Simulation summary

Crystal; Space group; Theory; Average volume per atom [Å3/atom]
C₂Ge₅Sn₃; Imm2; PBEsol; 21